Simulation summary

formula	case	theory	remark	result
aqueous-phase reaction between CH₃C(O)OOH and GeH(GeH₃)₃ forming CH₃COOH and GeH(GeH₃)₂(OGeH₃)	un-ionized molecules at 1 M in pure water, without explicit solvation	LC-ωPBE-D3(BJ)/SMD//B3LYP-D4	checked against only a few measurements	Gibbs energy of reaction at 25 °C -337.6 kJ/mol
aqueous reaction H3PO4 + [Si(OH)3(OB(OH)3)]⁻ → Si(OH)3(OP(O)(OH)2) + [B(OH)4]⁻	un-ionized molecules at 1 M in pure water, without explicit solvation	r²SCAN-D4/SMD//B3LYP-D4	checked against only a few measurements	Gibbs energy of reaction at 25 °C 20.4 kJ/mol
the aqueous reaction H2O + SiH2(OSiH3)2 → SiH2(OH)(OSiH3) + SiH3(OH)	undissociated molecules at 1 mol/L in pure water, no explicit solvent	ωB97M-V/C-PCM//B3LYP-D4	checked against only a few measurements	Gibbs energy of reaction at 25 °C 3.8 kJ/mol
aqueous-phase reaction between HF and SiCl(OH)₂(NHSiH₃) forming SiH₃(NH₂) and SiFCl(OH)₂	un-ionized molecules at 1 M in pure water, without explicit solvation	DLPNO-CCSD(T)/CBS//B3LYP-D4 plus ωB97M-V/SMD solvation	checked against only a few measurements; the continuum hydrates HF too weakly	Gibbs energy of reaction at 25 °C -60.9 kJ/mol
aqueous-phase reaction between Si(OH)₃(OCH₃) and HF forming CH₃OH and SiF(OH)₃	un-ionized molecules at 1 M in pure water, without explicit solvation	r²SCAN-D4/SMD//B3LYP-D4	checked against only a few measurements; the continuum hydrates HF too weakly	Gibbs energy of reaction at 25 °C -46.6 kJ/mol
aqueous-phase reaction between Si(OH)₂(OSiH₃)(CH₂NH₂) and H₂O forming Si(OH)₃(CH₂NH₂) and SiH₃(OH)	un-ionized molecules at 1 M in pure water, without explicit solvation	DLPNO-CCSD(T)/CBS//B3LYP-D4 plus ωB97M-V/SMD solvation	checked against only a few measurements	Gibbs energy of reaction at 25 °C -8.9 kJ/mol
aqueous-phase reaction between HF and Si(OH)(NH₂)₂(NHSiH₃) forming SiH₃(NH₂) and SiF(OH)(NH₂)₂	un-ionized molecules at 1 M in pure water, without explicit solvation	PBE0-D3(BJ)/SMD//B3LYP-D4	checked against only a few measurements; the continuum hydrates HF too weakly	Gibbs energy of reaction at 25 °C -78.6 kJ/mol
aqueous reaction H2O + [P(O)2(OH)(OP(O)(OH)2)]⁻ → H3PO4 + [P(O)2(OH)2]⁻	un-ionized molecules at 1 M in pure water, without explicit solvation	r²SCAN-D4/SMD//B3LYP-D4	checked against only a few measurements	Gibbs energy of reaction at 25 °C 2.6 kJ/mol
forward reaction of the aqueous equilibrium HF + [Al(OH)₃(NH₂)]⁻ ⇌ NH₃ + [AlF(OH)₃]⁻	un-ionized molecules at 1 M in pure water, without explicit solvation	PBE0-D3(BJ)/SMD//B3LYP-D4	checked against only a few measurements; the continuum hydrates HF too weakly; continuum solvation is poor at so high a charge	Gibbs energy of reaction at 25 °C -138.0 kJ/mol
aqueous H₂O + Sn(OH)₃(NHSn(OH)₃) reaction that gives Sn(OH)₃(NH₂) + Sn(OH)₄	un-ionized molecules at 1 M in pure water, without explicit solvation	LC-ωPBE-D3(BJ)/SMD//B3LYP-D4	checked against only a few measurements	Gibbs energy of reaction at 25 °C -15.5 kJ/mol
aqueous-phase reaction between H₂O₂ and Zr(OH)₃(OZrF₃) forming ZrF₃(OOH) and Zr(OH)₄	un-ionized molecules at 1 M in pure water, without explicit solvation	PBE0-D3(BJ)/SMD//B3LYP-D4	checked against only a few measurements	Gibbs energy of reaction at 25 °C 12.4 kJ/mol
aqueous-phase reaction between H₂O and SiF(OH)₂(OSiH₃) forming SiH₃(OH) and SiF(OH)₃	un-ionized molecules at 1 M in pure water, without explicit solvation	PBE0-D3(BJ)/SMD//B3LYP-D4	checked against only a few measurements	Gibbs energy of reaction at 25 °C 3.8 kJ/mol
reaction producing YCl(OH)₂(H₂O) plus Y(OH)₃(H₂O) from Y(OH)₂(OY(OH)₂(H₂O))(H₂O) and HCl in aqueous medium	un-ionized molecules at 1 M in pure water, without explicit solvation	ωB97M-V/SMD//B3LYP-D4	checked against only a few measurements	Gibbs energy of reaction at 25 °C -43.8 kJ/mol; electronic energy of reaction -33.0 kJ/mol
aqueous H₂O₂ + Ti(NH₂)₃(NHTi(NH₂)₃) reaction that gives Ti(NH₂)₄ + Ti(NH₂)₃(OOH)	un-ionized molecules at 1 M in pure water, without explicit solvation	PBE0-D3(BJ)/SMD//B3LYP-D4	checked against only a few measurements	Gibbs energy of reaction at 25 °C -30.5 kJ/mol
aqueous-phase reaction between NH₃ and GeH₂(GeH₃)₂ forming GeH₄ and GeH₂(NH₂)(GeH₃)	un-ionized molecules at 1 M in pure water, without explicit solvation	LC-ωPBE-D3(BJ)/SMD//B3LYP-D4	checked against only a few measurements	Gibbs energy of reaction at 25 °C 39.4 kJ/mol
aqueous reaction CH3C(O)OOH + H8OSi4 (SMILES O[SiH]1[SiH2][SiH2][SiH2]1) → CH3COOH + H8O2Si4 (SMILES O[SiH]1O[SiH2][SiH2][SiH2]1)	un-ionized molecules at 1 M in pure water, without explicit solvation	LC-ωPBE-D3(BJ)/SMD//B3LYP-D4	checked against only a few measurements	Gibbs energy of reaction at 25 °C -547.5 kJ/mol
the aqueous reaction Si(OCH3)3(CH2OC(O)(CH2CH2CH3)) + H2O → Si(OH)(OCH3)2(CH2OC(O)(CH2CH2CH3)) + CH3OH	undissociated molecules at 1 mol/L in pure water, no explicit solvent	r²SCAN-D4/SMD//B3LYP-D4	checked against only a few measurements	Gibbs energy of reaction at 25 °C -15.6 kJ/mol
the aqueous reaction H2O2 + Ti(OH)2(OOH)(NHTi(OH)3) → Ti(OH)2(OOH)2 + Ti(OH)3(NH2)	undissociated molecules at 1 mol/L in pure water, no explicit solvent	DLPNO-CCSD(T)/CBS//B3LYP-D4 plus ωB97M-V/SMD solvation	checked against only a few measurements	Gibbs energy of reaction at 25 °C -68.7 kJ/mol
the aqueous reaction HF + Ge(OH)3(GeH3) → GeH4 + GeF(OH)3	undissociated molecules at 1 mol/L in pure water, no explicit solvent	PBE0-D3(BJ)/SMD//B3LYP-D4	checked against only a few measurements; the continuum hydrates HF too weakly	Gibbs energy of reaction at 25 °C -20.1 kJ/mol
aq. reaction yielding H₂O + SiF₃(OP(O)(OH)₂) from H₃PO₄ + SiF₃(OH)	un-ionized molecules at 1 M in pure water, without explicit solvation	ωB97M-V/C-PCM//B3LYP-D4	checked against only a few measurements	Gibbs energy of reaction at 25 °C 25.2 kJ/mol
reaction in water with reactants Si(CH₃)₂(OSiH₃)₂ and H₃PO₄ and products Si(CH₃)₂(OSiH₃)(OP(O)(OH)₂) and SiH₃(OH)	un-ionized molecules at 1 M in pure water, without explicit solvation	ωB97M-V/SMD//B3LYP-D4	checked against only a few measurements	Gibbs energy of reaction at 25 °C 5.0 kJ/mol; electronic energy of reaction -4.1 kJ/mol
the aqueous reaction HF + H16Si10 (SMILES [SiH2]1[SiH]2[SiH2][SiH]3[SiH2][SiH]1[SiH2][SiH]([SiH2]2)[SiH2]3) → H17FSi10 (SMILES F[SiH2][SiH]1[SiH2][SiH]2[SiH2][SiH2][SiH2][SiH]([SiH2]1)[SiH2]2)	undissociated molecules at 1 mol/L in pure water, no explicit solvent	r²SCAN-D4/SMD//B3LYP-D4	checked against only a few measurements; the continuum hydrates HF too weakly	Gibbs energy of reaction at 25 °C -58.3 kJ/mol
aqueous HF + B(OH)₂(OB(OH)₂) reaction that gives BF(OH)₂ + B(OH)₃	un-ionized molecules at 1 M in pure water, without explicit solvation	PBE0-D3(BJ)/SMD//B3LYP-D4	ωB97M-V favors borates' fluorination far too much, to judge by measurements; the continuum hydrates HF too weakly	Gibbs energy of reaction at 25 °C -32.8 kJ/mol
the aqueous reaction H2O2 + Si(OH)3(OAl(OH)2(H2O)) → Al(OH)2(OOH)(H2O) + Si(OH)4	undissociated molecules at 1 mol/L in pure water, no explicit solvent	r²SCAN-D4/SMD//B3LYP-D4	checked against only a few measurements	Gibbs energy of reaction at 25 °C 30.9 kJ/mol
aqueous-phase reaction between HF and SiCl₃(OH) forming HCl and SiFCl₂(OH)	un-ionized molecules at 1 M in pure water, without explicit solvation	LC-ωPBE-D3(BJ)/SMD//B3LYP-D4	checked against only a few measurements; the continuum hydrates HF too weakly	Gibbs energy of reaction at 25 °C -40.3 kJ/mol
aqueous-phase reaction between H₂O and InCl₂(NH₂)(H₂O) forming NH₃ and InCl₂(OH)(H₂O)	un-ionized molecules at 1 M in pure water, without explicit solvation	DLPNO-CCSD(T)/CBS//B3LYP-D4 plus ωB97M-V/SMD solvation	checked against only a few measurements	Gibbs energy of reaction at 25 °C 43.3 kJ/mol
the aqueous reaction H3PO4 + In(OH)2(OIn(OH)2(H2O))(H2O) → P(O)(OH)2(OIn(OH)2(H2O)) + In(OH)3(H2O)	undissociated molecules at 1 mol/L in pure water, no explicit solvent	ωB97M-V/SMD//B3LYP-D4	checked against only a few measurements	Gibbs energy of reaction at 25 °C -13.1 kJ/mol; electronic energy of reaction -5.1 kJ/mol
forward reaction of the aqueous equilibrium HF + [Ga(OH)₃(NH₂)]⁻ ⇌ NH₃ + [GaF(OH)₃]⁻	un-ionized molecules at 1 M in pure water, without explicit solvation	PBE0-D3(BJ)/SMD//B3LYP-D4	checked against only a few measurements; the continuum hydrates HF too weakly; continuum solvation is poor at so high a charge	Gibbs energy of reaction at 25 °C -100.5 kJ/mol
aqueous HBr + Si(OH)₃(OAl(OH)₂(H₂O)) reaction that gives Si(OH)₄ + AlBr(OH)₂(H₂O)	un-ionized molecules at 1 M in pure water, without explicit solvation	ωB97M-V/C-PCM//B3LYP-D4	checked against only a few measurements	Gibbs energy of reaction at 25 °C -10.6 kJ/mol
aqueous HF + SiF₃(OS(O)₂(OH)) reaction that gives SiF₄ + H₂SO₄	un-ionized molecules at 1 M in pure water, without explicit solvation	PBE0-D3(BJ)/SMD//B3LYP-D4	checked against only a few measurements; the continuum hydrates HF too weakly	Gibbs energy of reaction at 25 °C -60.6 kJ/mol
aqueous-phase reaction between HCl and SiF(NH₂)₂(NHSiH₃) forming SiH₃(NH₂) and SiFCl(NH₂)₂	un-ionized molecules at 1 M in pure water, without explicit solvation	ωB97M-V/C-PCM//B3LYP-D4	checked against only a few measurements	Gibbs energy of reaction at 25 °C -30.9 kJ/mol
aqueous reaction HOOCCOOH + In(OH)2(OGa(OH)2(H2O))(H2O) → In(OH)2(OC(O)(C(O)(OH)))(H2O) + Ga(OH)3(H2O)	un-ionized molecules at 1 M in pure water, without explicit solvation	DLPNO-CCSD(T)/CBS//B3LYP-D4 plus ωB97M-V/SMD solvation	checked against only a few measurements	Gibbs energy of reaction at 25 °C -9.5 kJ/mol